Simulation summary

Crystal & Space group & Method & Remark & ω_max(Γ) [cm-1] \\
\hline
KLiO & F-43m & PBEsol & without LO-TO splitting & 310 \\